NbTaK2O6 (No. 225) by DFT-LDA (remark: doubtful: it includes the strain energy of another functional's geometry) => energy of mixing ΔE_mix (reference states: KTaO3 and KNbO3, both in space group Pm-3m) -1.924 meV/atom